Calculated properties

* amorphous In-Ga-Zn oxide (In:Ga:Zn = 2:3:1), In atom (bonded to 6 O; 2.76 Å from the defect) at interstitial H (charge +1; as a hydroxyl; nearest metals Ga at 2.5 Å, In at 2.6 Å, In at 2.8 Å, In at 2.8 Å and In at 3.1 Å): r²SCAN (remark: not checked against measurements; a learned potential made the glass; without the cell's charged background, about 0.2 eV higher per unit of positive charge; with the core hole its sign may differ) ΔEB(In 1s, initial state) with respect to the pristine-film In average 0.19 eV, In 1s BE shift (initial state only, same atom, defective minus pristine) 0.30 eV
* cubic CoSi2 (space group Fm-3m), (111) cleavage through a layer of substitutional Ta on Co sites, fluorite-type structure, 2.05 Ta per nm² or 1 per 4 primitive cells of the plane, neutral cell, cut between atomic planes 1.53 Å apart, with Si outermost on both sides: r²SCAN (remark: not checked against measurements) change in relaxed ideal work of fracture per Ta atom (energy at the new surface minus that in the bulk, negative if embrittling) -1.17 eV, relative change in relaxed cleavage energy compared with the pristine crystal -11.5 %, relaxed cleavage energy (sum over both faces) 2.97 J/m2
* C on N's site with added H near the interface of Al2O3 on GaN(0001), 4.1 Å into the GaN from interface 1, the Ga face, (0001), of GaN against Al2O3: r²SCAN (remark: one site in one model; not checked against measurements) H dissociation energy to an interstitial site 5.1 Å into GaN, EF at EV of GaN (positive if bound) 0.68 eV, energy gained by moving H from an interstitial site 5.1 Å into GaN to the bound site, EF at the gap centre of GaN 1.06 eV, ΔEb (positive if bound) with respect to H_i 5.1 Å deep in the GaN, EF = E_CBM(GaN) 0.83 eV
* TiN(100) (clean surface), surface Ti atom (bonded to 5 N, and to C of the adsorbate; 0.1 Å above the adsorbate-free surface's top heavy atom) beside the adsorbed product of the step GaEt3 → GaEt2* + Et*, coverage 0.86 per nm²: PBEsol ΔSCF on r2SCAN+rVV10 geometries (remark: its lab check passed, but had no case like this; its calibration, in a metal, may not carry over; the product may have lower forms) Ti 2p3/2 core-level binding energy (CLBE, Fermi-level reference, aligned to one measured peak) 454.98 eV
* non-crystalline In–Ga–Zn oxide with [In]:[Ga]:[Zn] = 1:3:6, Zn atom (neighbours O at 1.96, 1.98, 1.98 and 2.09 Å; nearest metal Zn at 2.71 Å; 2.54 Å from the defect) at an O vacancy (charge +2; the missing O was bonded to 2 Ga and 2 Zn; nearest metals Zn at 2.1 Å, Ga at 2.5 Å, Zn at 2.5 Å, Ga at 3.3 Å and Ga at 3.3 Å): LAK on r2SCAN geometries (remark: such values missed their lab check; a learned potential made the glass; includes a lasting rearrangement of the glass) ⁶⁷Zn quadrupole coupling C_Q (eQV_zz/h) 14.4 MHz, electric field gradient asymmetry parameter 0.53
* bare Pt(111) surface, F atom (bonded to Pt of the surface; F-surface Pt 1.95 Å) of reacted ClF3 (split into ClF (on Pt) and 2 × F (on Pt)), coverage 0.94 per nm²: r2SCAN+rVV10 (remark: other products may be lower) height relative to the topmost heavy atom of the surface before adsorption 2.0 Å
* interstitial O near the interface of amorphous Al2O3 on amorphous InGaZnO4, 6.0 Å into the amorphous InGaZnO4 from interface 2, bonded to 2 O at charge +2, bonded to 1 Ga + 3 In + 1 Zn at charge -2: TASK (remark: one site in one model; the defect moves or rebonds away from this site; not converged with the cell's size; the same calculation in HSE06 missed its lab check) effective Hubbard correlation energy U of the defect at charge 0 1.02 eV
* bimolecular gas-phase exchange ReCl5 + SiH(CH3)3 → ReHCl4 + SiCl(CH3)3: PW6B95-D3(BJ)//ωB97X-D3(BJ) (remark: not checked against measurements; strong spin-orbit coupling is left out) ΔH_rxn at 298 K -48.4 kJ mol⁻¹
* fluorinated wurtzite ZnO(10-10) with 11.9 F per nm², C atom (bonded to 2 H, C and S) of intact adsorbed EtSH, coverage 0.75 per nm²: r2SCAN ΔSCF on r2SCAN+rVV10 geometries (remark: its lab check passed, but had no case like this; the surface is metastable, as it has a lower form; a bond of the surface opens) C 1s core-level binding energy (CLBE, from the surface's pre-adsorption vacuum level, aligned to one measured peak) 292.34 eV
* TaSi2 (space group P6222), Ir migration by the vacancy mechanism, on Ta's site, paired with a vacancy of Ta: r²SCAN Bader charge of Ir in the lowest-energy configuration -1.27 e, m_Ir, lowest-energy state 0 μB, relaxation volume in the lowest-energy state -8.9 Å^3, shortest Ir–Si interatomic distance in the most stable configuration 2.53 Å, shortest Ir–Ta interatomic distance in the most stable configuration 3.19 Å
* the reaction Hf(CH3)(NH2)Cp2* → Hf(CH3)Cp2* + NH2* on Hf/N-terminated HfN(100): optB88-vdW//rev-vdW-DF2 (remark: the same calculation in rev-vdW-DF2 missed its lab check) intrinsic activation energy of the surface step, from the adsorbed reactant 0.82 eV
* bare (10-10)-oriented AlN surface, ordered monolayer of the phosphonic acid C11H25O4P (R-PO(OH)2 → RPO3H* + H*, R = 11-hydroxyundecyl, H* on a surface anion): rev-vdW-DF2 (remark: not checked against measurements; a small difference, which magnifies errors; at one density or more, protons moved, so the layer isn't quite the equation's product) differential reaction energy per molecule from 2.59 to 3.24 molecules/nm² (negative = favorable) -7.4 eV
* amorphous SiO2 with one OH group to six Si (modelled as Si36O75H6), reaction Si-O + HBr → Si-Br + H-O of one molecule with one Si-O bond, at one 1.63 Å bond picked for a low transition state, with the attacked Si bonded to 4 O, and the leaving O to 2 Si at an angle of 136° to the bond: r2SCAN+rVV10 (remark: the glass is a bond-switching model; rough, as the saddle's unstable mode wasn't resolved) zero-point correction to ETS, with the free gas and the empty glass as reference 0.05 eV
* Hf-site In near the a-HfO2/a-InGaZn4O7 interface, 6.0 Å into the amorphous HfO2 from interface 2, at a site bonded to 6 O: HSE06 (remark: one site in one model) total spin magnetic moment (q = -1) 0.00 μB, nearest-neighbor distance of the In atom, to O, charge state -1 2.025 Å, IAO atomic charge of In for the defect in charge state -1 1.17 e
* CH3OH on Si/Ti-terminated Ti5Si3(0001): r2SCAN+rVV10//rev-vdW-DF2 (remark: the same calculation in rev-vdW-DF2 missed its lab check; run without spin, with rev-vdW-DF2's change with spin added; the program warned about an electronic state) adsorption energy ΔE_ads (exothermic negative) -1.19 eV, energy of formation from CH4(g), H2O(g) and H2(g) 0.09 eV
* a-In-Zn-O (cation ratio In:Zn = 1:2), Zn atom (with a share of the trapped electrons; neighbours O at 1.98, 2.00 and 2.01 Å; nearest metal In at 2.58 Å; 1.82 Å from the defect) at an O vacancy (charge 0; the missing O was bonded to 2 In and 2 Zn; nearest metals In at 1.8 Å, Zn at 1.8 Å, Zn at 2.5 Å, In at 2.7 Å and Zn at 3.1 Å): LAK ΔSCF on r2SCAN geometries (remark: not checked against measurements; a learned potential made the glass) Zn 2p XPS binding energy shift vs. the mean over Zn atoms in the defect-free film 0.05 eV
* splitting of AlH(CH3)2* into AlH(CH3)* and CH3* on the aluminum-terminated (100) face of RuAl already carrying 22.3 adsorbed ruthenium atoms per square nanometer, 1.07 nm² cell: RPBE//rev-vdW-DF2 (remark: a bond is so stretched that an adsorbate may be little more than its pieces; the program warned about an electronic state; an adsorbed state may be short-lived; it may split as it lands; the layer has a lower arrangement that the search missed; the layer is metastable; further bonds break past the saddle) intrinsic activation energy of the surface step, from the adsorbed reactant 0.11 eV
* amorphous Ga-Zn oxide (Ga:Zn = 5:1), O atom (bonded to 3 Ga; 2.68 Å from the defect) at an O vacancy with one H 3.9 Å away (charge +1; as H on metal; the missing O was bonded to 3 Ga; the metals nearest to the vacant site are Ga at 1.8 Å, Ga at 2.1 Å, Ga at 2.4 Å, Ga at 2.9 Å and Ga at 3.2 Å): r²SCAN (remark: not checked against measurements; a learned potential made the glass; without the cell's charged background, about 0.2 eV higher per unit of positive charge; with the core hole its sign may differ) ΔEB(O 1s, initial state) with respect to the pristine-film O average 0.37 eV, O 1s BE shift (initial state only, same atom, defective minus pristine) -0.03 eV
* aqueous HF/H3O⁺ cleavage of the Si-H bond in SiF3-H, 3 further explicit waters, etchant at 1 mol/L, its parts already together, associative path: r2SCAN-D4/SMD//B3LYP-D4 (remark: this method missed its lab check; the change with temperature is unreliable) decadic logarithm of the Eyring–Polanyi rate per bond in s⁻¹ at 80 °C with the pre-formed etchant complex at 1 mol dm⁻³ 2.2
* reaction Al(N(CH3)2)(Cp)* → Al(N(CH3)2)* + (Cp)* on Al/Cu-terminated θ-CuAl2(101): harmonic transition-state theory on rev-vdW-DF2 (remark: this method missed its lab check on barriers) log10(k1/s⁻¹), forward step, T = 200 °C 8.0, log10(k1/s⁻¹), forward step, T = 300 °C 8.7, log10(k1/s⁻¹), forward step, T = 400 °C 9.3, log10(k_rev/s⁻¹) at 300 °C, per site at unit coverages 10.4
* HfZrO4 (space group Pc), W atom occupying a Hf lattice site neighboring a Si atom occupying a Hf lattice site, an ordered alloy, in its lowest form at each charge: HSE06 (remark: it may have changed its form; not checked against measurements) hydrostatic strain-induced shift in formation energy for charge state q = +2 at ΔV/V = +1.5%, with EF at the valence band maximum 4 meV, E_form(ε_biax = -2%) − E_form(ε_biax = 0), (001) plane, q = +2, EF = EV -163 meV, E_form(ε_biax = +2%) − E_form(ε_biax = 0), (001) plane, q = +2, EF = EV -419 meV
* single F atom inserted into amorphous Ta50C25N25, in one cell, at the most stable site, with nearby atoms Ta 2.24, Ta 2.25, Ta 2.27, Ta 2.52, N 2.57 Å away: r²SCAN (remark: a most stable site has a host atom moved to another place, and a lower one may have been missed; a learned potential made the glass) lowest of the three F vibrational frequencies with host atoms fixed 266 1/cm, second-highest of the three vibrational frequencies of F in the frozen host 310 1/cm, highest of the three normal-mode frequencies of fluorine in a rigid host 315 1/cm
* elementary step *SiCl3F → *SiCl3 + *F on the Ni/Si-terminated (010) facet of NiSi in the cell setting with b < a < c: harmonic transition-state theory on optB88-vdW//rev-vdW-DF2 (remark: the same calculation in rev-vdW-DF2 missed its lab check on barriers; only an estimate, as no saddle converged) log10(k1/s⁻¹), forward step, T = 200 °C 8.0, log10(k1/s⁻¹), forward step, T = 300 °C 8.7, log10(k1/s⁻¹), forward step, T = 400 °C 9.2, log10(k_rev/s⁻¹) at 300 °C, per site at unit coverages 0.3, log₁₀ of the surface reaction probability per collision from the gas phase at 300 °C -3.5
* Ag (space group Fm-3m), P on Ag's site at the coherent twin boundary on (111): r2SCAN (VASP) net atomic charge of P from Bader analysis, site nearest the fault plane -0.5 e, distance from P on the site closest to the fault plane to its nearest Ag neighbor 2.889 Å, off-center displacement of P at the site closest to the fault plane 0.00 Å, Bader charge of P far from the fault -0.5 e, d_min(P–Ag) far from the fault 2.894 Å, P off-site displacement (far from the fault plane) 0.00 Å